compound  symmetry  case  theory  result  experimental value
In3Fe2  P-3m1  -  PBEsol+DMFT  largest local d moment surviving at long times in the paramagnet 1.740 Bohr magnetons; largest unscreened (instantaneous) d-shell local moment 2.264 Bohr magnetons; quasiparticle mass enhancement factor m*/mb 4.440  -
HgGeSe  P3m1  -  r2SCAN+rVV10  DOS within ~0.2 eV of EF 0.147 states/eV per atom  -
Pb3Si5C6Ge2  P3m1  -  rev-vdW-DF2  DOS within ~0.4 eV of EF 0.235 states/eV per atom  -
CdHgSeTe  P-4m2  Pmm2 ordering, 33% unlike pairs  PET-OMat-S (machine-learned potential)  volume per atom 33.4 A^3/atom  -
NaMoGa2F6  Fm-3m  -  MS1  effective mass of electrons 0.55 mₑ  -
CoIrScB2  I-4m2  -  MACE-MPA-0 (machine-learned potential)  lowest Γ-point phonon frequency excluding acoustic modes (imaginary reported as negative) 151.6 cm^-1  -
IrTiSi  P-62m  -  r2SCAN meta-GGA  DOS within ~0.2 eV of EF 0.576 states/eV per atom  -
FeLaO3  Pm-3m  -  GGA-PBEsol  mass per unit volume 7.314 g/cc; average nearest-neighbor distance ⟨dNN⟩ 2.060 Å; length of lattice vector a 3.806 Å; avg. NN distance at the Fe site (6 neighbors) 1.903 Å  FeLaO3 (orthorhombic perovskite, Pbnm setting, Pnma): density 6.656 g/cm³ (X-ray density)